With GGA-PBE, we obtain for La2PtIn5Ga5 (I-4m2) a density of 7.295 g/cm³, a mean distance to the nearest neighbour of 2.809 Å, a lattice constant a of 4.663 Å, a lattice constant c of 29.22 Å and a mean distance from the Pt site to its 8 nearest neighbours of 2.671 Å. With vdW-DF-cx, we obtain for ordered In₀.₆Sc₀.₄N (R3̄m) a hole mass (harmonic mean over directions) of 0.422 m_e. Calculations on Ti₂SiPb (P6̄m2) (biaxial ε∥ = -1.5%, (0001) plane) with GGA-PBEsol yield a lattice constant a of 3.419 Å, a lattice constant c of 7.476 Å, a density of 7.262 g/cm³, a mean distance to the nearest neighbour of 2.612 Å, a shortest distance from Ti to its first shell of neighbours of 2.494 Å and a longest distance from Ti to its first shell of neighbours of 2.494 Å. With PET-OMAD-S (machine-learned potential), we obtain for GeSi₂N₄ (Pm) (+3% axial strain along [010] at fixed cross-section) an energy relative to the unstrained cell of 13.78 meV/atom and a uniaxial stress, positive in tension of 12.96 GPa.